Simulation summary

TiMnRuSi (F-43m, cubic), neutral C interstitial (C_i), 32-atom cell, from the pure elements by r²SCAN => E_f 1.22 eV
Ta3TiC2Sn2 (P3m1, trigonal), neutral N interstitial (N_i), 32-atom cell, from the pure elements by PET-OMat-S (machine-learned potential) => E_f 1.32 eV
MgLaPd2 (R-3m, rhombohedral), neutral vacancy on the La sublattice (V_La), 64-atom cell, from the pure elements by r2SCAN+SOC (remark: doubtful: it includes the strain energy of another functional's geometry) => E_f 3.90 eV
Mg5CuZn4 (P4/mmm, tetragonal), neutral vacancy on the Zn sublattice (V_Zn) (8-fold site), 40-atom cell, from the pure elements by HSE (remark: doubtful: it includes the strain energy of another functional's geometry) => E_f 0.28 eV
Ti4P3 (I-43d), neutral P vacancy, 28-atom cell, P-rich by SevenNet-0 (machine-learned potential) => E_f 2.69 eV
Mg5Sn2 (C2/c, monoclinic), neutral Mg-on-Sn antisite (Mg_Sn), 28-atom cell, Mg-rich by SCAN+rVV10 (remark: doubtful: it includes the strain energy of another functional's geometry) => E_f 0.30 eV
IrCu2Al9 (P4/mmm, tetragonal), neutral Al-on-Cu antisite (Al_Cu), 48-atom cell, from the pure elements by r²SCAN => E_f 0.19 eV
La2PdAgGe2 (P-6m2, hexagonal), neutral N interstitial (N_i), 24-atom cell, from the pure elements by GGA-PBEsol => E_f -0.92 eV
PbSn2Te3 (Immm), neutral Pb vacancy, 30-atom cell, from the pure elements by rSCAN (remark: doubtful: it includes the strain energy of another functional's geometry) => E_f 0.78 eV
Zr4InC2S (P-6m2, hexagonal), neutral vacancy on the Zr sublattice (V_Zr) (site 1 of 2), 32-atom cell, from the pure elements by HSE (remark: doubtful: it includes the strain energy of another functional's geometry) => E_f 5.05 eV
Sc2IrInO8 (Cmmm), neutral O vacancy (next to 1 In, 1 Ir and 1 Sc), 24-atom cell, from the pure elements by MACE-MPA-0 (machine-learned potential) => E_f 1.60 eV
Zr5Pb3Te (P63/mcm, hexagonal), neutral vacancy on the Zr sublattice (V_Zr) (8-fold site), 36-atom cell, from the pure elements by GGA-PBEsol => E_f 2.61 eV
TaNiSi (P-62m), neutral Ni vacancy, 27-atom cell, from the pure elements by HSE (remark: doubtful: it includes the strain energy of another functional's geometry) => E_f 2.29 eV
WAlN2 (P3m1, trigonal), neutral N interstitial (N_i), 32-atom cell, from the pure elements by HSE (remark: doubtful: it includes the strain energy of another functional's geometry) => E_f 0.87 eV
Au4ZnGe (Fddd, orthorhombic), neutral vacancy on the Ge sublattice (V_Ge), 36-atom cell, from the pure elements by HSE (remark: doubtful: it includes the strain energy of another functional's geometry) => E_f 0.16 eV
Mg6NiO8 (Fm-3m, cubic), neutral Mg interstitial (Mg_i), 30-atom cell, from the pure elements by MS0 (remark: doubtful: it includes the strain energy of another functional's geometry) => E_f -4.13 eV
PdSbF6 (Fm-3m), neutral Pd vacancy, 32-atom cell, from the pure elements by HSE (remark: doubtful: it includes the strain energy of another functional's geometry) => E_f -1.59 eV
In5Al2PAs6 (I-4m2), neutral In interstitial, 28-atom cell, from the pure elements by HSE (remark: doubtful: it includes the strain energy of another functional's geometry) => E_f 3.18 eV
Ti6FeIn2 (P-62m, hexagonal), neutral Fe-on-In antisite (Fe_In), 27-atom cell, from the pure elements by HSE (remark: doubtful: it includes the strain energy of another functional's geometry) => E_f 2.13 eV
VCuZn6 (P4/mmm, tetragonal), neutral vanadium-on-Zn antisite (next to 2 Cu, 2 V and 8 Zn), 32-atom cell, from the pure elements by r²SCAN => E_f 0.31 eV
La2Cu3AuAs4 (P-4m2, tetragonal), neutral As-on-Cu antisite (As_Cu) (4-fold site), 40-atom cell, from the pure elements by vdW-DF2 (remark: doubtful: it includes the strain energy of another functional's geometry) => E_f 2.47 eV
YPd3Se4 (Pm-3n), neutral Pd-on-Se antisite, 32-atom cell, from the pure elements by r2SCAN-L (remark: doubtful: it includes the strain energy of another functional's geometry) => E_f 2.07 eV
Zr2Sn (Pnma, orthorhombic), neutral vacancy on the Zr sublattice (V_Zr) (site 1 of 2), 24-atom cell, Zr-rich by HSE (remark: doubtful: it includes the strain energy of another functional's geometry) => E_f 2.45 eV
Nb4NiInC2 (P-6m2, hexagonal), neutral Nb interstitial (Nb_i), 32-atom cell, from the pure elements by OFR2 (remark: doubtful: it includes the strain energy of another functional's geometry) => E_f 6.93 eV
Ti2MoAl5 (P4/mmm, tetragonal), neutral vacancy on the Mo sublattice (V_Mo), 32-atom cell, from the pure elements by HSE (remark: doubtful: it includes the strain energy of another functional's geometry) => E_f 0.68 eV
Y5Zn2Bi (I4/mcm), neutral Zn vacancy, 32-atom cell, from the pure elements by GGA-PBEsol => E_f 1.69 eV
WMo5N3 (P3m1, trigonal), neutral vacancy on the W sublattice (V_W), 36-atom cell, from the pure elements by OFR2 (remark: doubtful: it includes the strain energy of another functional's geometry) => E_f 1.85 eV
TiAgCuAl9 (P4mm), neutral Al vacancy (next to 2 Ag, 8 Al and 2 Cu), 24-atom cell, from the pure elements by HSE (remark: doubtful: it includes the strain energy of another functional's geometry) => E_f 0.28 eV
In4GaAlP6 (P3m1), neutral P vacancy (site 4 of 6), 48-atom cell, from the pure elements by HSE (remark: doubtful: it includes the strain energy of another functional's geometry) => E_f 3.58 eV
La7Ir2Te2 (Imm2, orthorhombic), neutral Te-on-Ir antisite (Te_Ir), 33-atom cell, from the pure elements by mBEEF (remark: doubtful: it includes the strain energy of another functional's geometry) => E_f -1.13 eV
PtPd2Te3Se3, neutral Pd-on-Te antisite (Pd_Te) in a sheet, 36-atom cell, from the pure elements by HSE => E_f 1.12 eV
MgLaCu2Ga2 (C2/m), neutral La vacancy, 24-atom cell, from the pure elements by GGA-PBEsol (remark: doubtful: it relaxed to a cell whose proportions differ from the given one's by over 8%) => E_f 3.81 eV